DFT results

monoclinic GeISbSe<sub>2</sub> (space group #12), 121Sb Mössbauer spectrum by r2SCAN+rVV10 → isomer shift against InSb (Sb) -6.06 mm/s, quadrupole coupling (Sb) 7.23 mm/s, field gradient Vzz (Sb) -16.5 ×10²¹ V/m², field gradient's asymmetry (Sb) 0.02
cubic CInMn<sub>3</sub> (space group #221) by r2SCAN → mean Bader charge (Mn) 0.69 e, mean Bader charge (In) -0.37 e, mean Bader charge (C) -1.71 e
tetragonal CoDyIn<sub>5</sub> (space group #123) by r2SCAN → mean interband ε2 from 800 to 2500 nm 30
triclinic C<sub>15</sub>H<sub>12</sub>AgF<sub>3</sub>N<sub>4</sub>O<sub>3</sub>S (space group #2) by r2SCAN+rVV10 → nearest neighbours (N–H) 1.01 Å, nearest neighbours (C–H) 1.08 Å, nearest neighbours (C–N) 1.16 Å, nearest neighbours (C–F) 1.33 Å, nearest neighbours (C–C) 1.38 Å, nearest neighbours (O–S) 1.45 Å
monoclinic MoPt<sub>6</sub>Rh (space group #12) by r2SCAN → absorption of a small sphere in water (400 to 700 nm) 8.2 μm²/μm³, absorption of a small sphere in water (700 to 1350 nm) 1.8 μm²/μm³
orthorhombic AsAu<sub>2</sub>PRb<sub>4</sub> (space group #38) by r2SCAN+rVV10 → mean Bader basin volume (Rb) 28.5 Å³, mean Bader basin volume (Au) 32.0 Å³, mean Bader basin volume (As) 36.4 Å³, mean Bader basin volume (P) 34.0 Å³
monoclinic AuSTe<sub>2</sub>Y<sub>4</sub> (space group #10) by r2SCAN+rVV10 → shear modulus 35.6 GPa, Young's modulus 91.3 GPa, Poisson ratio 0.28, density 6.62 g/cm³, hydrostatic bulk modulus 70.5 GPa, universal anisotropy index 1.4
orthorhombic La<sub>7</sub>O<sub>7</sub>Se<sub>5</sub>V (space group #63) by r2SCAN → hole mass (along b) 8.8 m_e, hole mass (along a) 10 m_e, hole mass (along c) 42 m_e
hexagonal Al<sub>2</sub>Sc (space group #194) by r2SCAN → mean Bader charge (Sc) 1.36 e, mean Bader charge (Al) -0.68 e
cubic S<sub>8</sub>SnV<sub>4</sub> (space group #216) by r2SCAN → sizes of spin moments (with spin-orbit coupling, V) 1.44 μB
monoclinic AmC<sub>2</sub>LiN<sub>4</sub> (space group #11) by HSE06 → theoretical least direct gap 2.20 eV
monoclinic Cu<sub>2</sub>O<sub>7</sub>PV (space group #8) by r2SCAN → electron density of states mass 9.4 m_e, effective density of conduction states at 300 K 7.3e+20 per cm³, distance to the next conduction band of its spin 0.07 eV, hole mass 6.4 m_e, hole density of states mass 13 m_e, effective density of valence states at 300 K 1.1e+21 per cm³